Simulation summary

We ran PBEsol on HSE06 geometries on the mean line of the regular Si atoms inside the Si0.75Ge0.25 in a stack of nitrided SiO2 on Si0.75Ge0.25(110) strained to Si (remark: one small model of the interface; the frozen core made Si's shifts 12% too large in test molecules) and found that its atom-to-atom standard deviation σ of the Si 2p chemical shift (initial state) is 0.05 eV.